Calculated properties

We ran r²SCAN+rVV10 on CsFeF6 (space group R-3m) (on the lattice of FrFeF6) and found that its largest local magnetic moment (spin contribution) is 2.411 μB.
When AgMgBO₃ (space group P1̄, no. 2) is calculated with mTASK, the average electron effective mass is 0.52 m₀.
We ran GGA-PBEsol on V₃B₄ (space group Immm, no. 71) (at the lattice parameters of Mo₃B₄) (remark: without LO-TO splitting) and found that its top zone-centre optical mode is 739 cm^-1.
We ran GGA-PBEsol on CuSn2 (space group Fm-3m) and found that its formation energy from the elements is 0.0 eV per atom.
When ScAgS2 (space group P3m1) is calculated with GGA-PBEsol, the harmonic average of the effective mass of holes over crystal directions is 0.433 m₀, the shear modulus (VRH average) is 20.73 GPa, the Young's modulus E in the Hill approximation is 57.25 GPa, the C11 is 114.1 GPa and the C12 is 54.41 GPa.
We ran GGA-PBEsol on Eu₂Bi₃ (space group Immm, no. 71) and found that its cell volume per atom is 32 Å³/atom.
When Hf2Mo (space group Cmcm) (-1% uniaxial strain along [010]) is calculated with LAK, the near-Fermi-level density of states (DOS, window half-width ≈ 0.2 eV) is 0.995 states/eV per atom.
We ran r²SCAN on MgZn₄S₄Se (space group R3m, no. 160) and found that its lowest zone-center optical phonon frequency (negative if imaginary) is 43.19 cm^-1, its average high-frequency dielectric constant is 5.223, its zero-frequency electronic refractive index (directional average) is 2.285 and its refractive index difference n_e − n_o is -0.022.
We ran MACE-MPA-0 (machine-learned potential) on ZrNbCN (space group P4/mmm) and found that its formation energy from the elements is -1.1 eV per atom.
When ScZr₂ZnN (space group P4/mmm, no. 123) is calculated with GGA-PBEsol, the near-Fermi-level density of states (DOS, window half-width ≈ 0.2 eV) is 0.457 states/eV per atom, the shear modulus (VRH average) is 92.04 GPa, the Young's modulus E in the Hill approximation is 226.8 GPa, the C11 is 310.5 GPa, the C12 is 74.88 GPa and the C13 is 61.33 GPa.
We ran GGA-PBEsol on InGeTe₂ (space group R3̄m, no. 166) (+3% (0001) biaxial strain, out-of-plane dimension fixed) and found that its ρ_0λ within the basal plane is 15.95 10⁻¹⁶ Ω m², its ρ_0λ along c is 13.28 10⁻¹⁶ Ω m², its E_strained − E_unstrained is 16.41 meV per atom and its avg. in-plane stress (+ = tension) is 2.966 GPa.
We ran MACE-MPA-0 (machine-learned potential) on Sc₃Pd₂Ni (space group P4/mmm, no. 123) and found that its C44 is 41.92 GPa, its Poisson's ratio (Hill) is 0.334, its v_L (polycrystal) is 4.918 km s⁻¹, its transverse acoustic velocity v_T in polycrystalline form is 2.455 km s⁻¹ and its Debye temperature derived from elastic moduli is 316.4 K.